Calculated properties

[DFT-PBEsol] bare Si(001)-2×1, band of the Si-O stretch of OH bonded to Si (mixed with the motion of the slab's own bonds; bend of OH bonded to Si; one mode per cell) at the reacting site after the step H2O(g) → OH* + H* (at the two atoms of one dimer (bare Si and bare Ge)), cell covering 2.4 square nanometres (remark: the product may have lower forms): average length of the stretching bonds = 1.666 angstrom
[r2SCAN+rVV10] hydroxylated α-cristobalite SiO₂(101) (single silanols, 4.9 OH/nm²), band of the umbrella of CH3 bonded to O (one mode per cell) at the reacting site after the step O-HfCl3* + MeOH → O-HfCl2(OMe)* + HCl (earlier: HfCl4 binds at O-H and loses Cl as HCl), cell covering 1.6 square nanometres (remark: not checked against measurements; the product may have lower forms): infrared band strength per cell for out-of-plane polarisation = 0.1 km/mol
[r2SCAN on HSE06 geometries] w-AlN, Hᵢ–B_Al, charge 0, spin 1/2, about Cs symmetry, nucleus: B with 3 N at 1.60 Å and 2 Al at 2.45 to 2.46 Å, part of the defect and with the most spin (remark: this charge is never the stable one): CQ(¹¹B) = -0.42 MHz, spin density integrated over the atom's Voronoi cell = 0.499 electrons
[DFT-r2SCAN] zircon (ZrSiO₄), Geᵢ defect, at the lowest point of the migration energy curve (remark: depends on the cell's size; a rival form or path lies close; not checked against measurements): lowest eigenvalue of the elastic dipole tensor in charge state +4, with the Fermi level at the VBM (positive for lattice expansion) = 20.3 eV, middle eigenvalue of the elastic dipole tensor, charge state +4, EF at the valence band maximum (positive for lattice expansion) = 23.2 eV, highest elastic dipole principal value for the defect with charge +4, Fermi level at the top of the valence band (expansion positive) = 26.8 eV
[harmonic transition-state theory on r2SCAN+rVV10//rev-vdW-DF2] CH₃CH(CH₃)OH(ads) → CH₃C(CH₃)OH(ads) + H(ads) on Mo(110) at a (CH₃)₃CN precoverage of 2.9 nm⁻², 1.75 nm² of surface per periodic cell (remark: the same calculation in rev-vdW-DF2 missed its lab check on clean surfaces' barriers; may be too fast, as any rise to the separated fragments isn't counted): log₁₀ of the forward rate constant kf (s⁻¹) at 200 °C = -0.3, log₁₀ of the forward rate constant kf (s⁻¹) at 300 °C = 1.8, log₁₀ of the forward rate constant kf (s⁻¹) at 400 °C = 3.3, log10 of the reactive sticking coefficient at 300 °C, neglecting site blocking by the layer = -10.3
[r2SCAN+rVV10] P21/c monoclinic phase of HfO₂ with La dopants on 6.25% of cation sites and P co-dopants on 6.25%, zero external stress, random alloy modelled by one Hf₂₈La₂P₂O₆₄ SQS: lattice parameter β of the monoclinic cell = 99.2 °, average volume per cation = 35.28 Å^3
[ωB97X-D3(BJ)] the gas-phase protolysis Ru(C2H5)Cp(CO)2 + HBr → RuCpBr(CO)2 + C2H6: length of the newly formed Ru–Br bond in the first product = 2.50 angstrom, MBO of the newly formed Ru–Br bond in product 1 = 0.89, Ru Hirshfeld charge (first product) = 0.31 e, new H–C bond length in the second product = 1.10 angstrom, H–C Mayer bond order in the second product (new bond) = 0.98
[optB88-vdW//rev-vdW-DF2] dissociation step *CCHCCCHCHCC → *CCCHCHCC + *CHC on the (100) facet of Rh (remark: not checked against measurements): reaction energy at infinite separation of the adsorbed species = -0.35 eV
[B3LYP-D4/C-PCM with no outer waters] [Ce(C₂H₃O₂)₂(H₂O)₆]²⁺ dissolved in water, bicapped square antiprismatic, singlet, ligand bound by 4 carboxyl O; ligand, in any protonation state: acetate: highest harmonic vibrational frequency = 3828 1/cm
[DFT-HSE06] 4H-SiC, defect pair of vanadium on the Si site and S on the C site, 4H polytype, charge +1, spin 1, on the quasi-cubic site of C and the quasi-cubic site of Si, about C3v symmetry, nucleus: Si with 4 C at 1.85 to 1.93 Å, 2.71 Å from the atom with the most spin, mean of 3 alike (remark: the isotropic part lacks core polarization): A_iso(²⁹Si) = -17.8 MHz, anisotropic ²⁹Si hyperfine constant b (A∥ = a + 2b) = -0.84 MHz
[transition-state theory with Eckart tunneling on PBE0-D3(BJ)//ωB97X-D3(BJ)] gas-phase proton-transfer reaction TaH₂F₃ + H₂ → TaH₃F₂ + HF (remark: the same calculation in ωB97M-V missed its lab check on rates): common logarithm of the high-pressure limiting rate coefficient in cm³ molecule⁻¹ s⁻¹ at 100 °C = -30.4, common logarithm of the high-pressure limiting rate coefficient in cm³ molecule⁻¹ s⁻¹ at 200 °C = -26.5, common logarithm of the high-pressure limiting rate coefficient in cm³ molecule⁻¹ s⁻¹ at 300 °C = -23.9, common logarithm of the high-pressure limiting rate coefficient in cm³ molecule⁻¹ s⁻¹ at 400 °C = -22.1
[DD-PBE0 on HSE06 geometries] monoclinic HfO₂, Cuᵢ–Lu_Hf, charge -1, spin 1/2, about C1 symmetry, nucleus: Cu with 4 O at 1.96 to 2.34 Å, 3 Hf at 2.59 to 2.74 Å and 1 Lu at 2.64 Å, part of the defect and with the most spin (remark: this charge is never the stable one): spin density integrated over the atom's Voronoi cell = 0.265 electrons
[DFT-HSE06] zinc blende SiGe in F4̄3m, Fe_Si defect, an ordered alloy, charge -2, spin 2, about Td symmetry, nucleus: Fe with 4 Ge at 2.43 Å, part of the defect and with the most spin (remark: transition-metal guests' couplings missed their lab check; the orbital term is left out, and may be large): A_iso(⁵⁷Fe) = -7.79 MHz, ⁵⁷Fe dipolar hyperfine parameter A_dip (A∥ = A_iso + 2A_dip) = 0.00 MHz
[DFT-r2SCAN] CdTe (F-43m) with Al on 3.12% of the Cd sites (4.5×10²⁰ cm⁻³), periodic array of neutral dopants, at the undoped r2SCAN+rVV10 lattice, no spin-orbit coupling (remark: not checked against measurements): Fermi velocity relative to that of the undoped band, corrected for supercell zone folding = 0.98, unfolded spectral weight at the Fermi level = 92 %, site-projected band weight on Al (Fermi surface) = 4.1 %, fraction of the band on the replaced host atom prior to doping, at the Fermi surface = 1.4 %
[r2SCAN molecular dynamics] Sb₂Te₃, primary knock-on antimony atom, tetradymite structure, recoil atom with 6 Te bonds, 140-atom supercell at 0 K, r2SCAN+rVV10 equilibrium lattice, kicked along [-0.07 1 -0.93 -0.04], 44° off the nearest bond, line of flight 2.0 Å from the Sb atom 3.8 Å ahead (remark: not checked against measurements): threshold displacement energy for any permanent damage = 9.52 eV
[transition-state theory on ωB97M-V//r2SCAN+rVV10 with a CCSD(T) cluster correction] Ge(100)-(2×1):OH,H with one OH and one H per dimer and the OH groups aligned along one side of the row, reaction O-H* + Si2Cl6 → O-Si(SiCl3)Cl2* + HCl (first ligand exchange; SiCl3 = trichlorosilyl), cell cross-section 1.28 nm² parallel to the surface (remark: r2SCAN+rVV10 missed its lab check on barriers; a barrierless path may exist; a lower path may exist): log10 of the rate constant in s⁻¹ from the adsorbed state at 400 °C = 9.3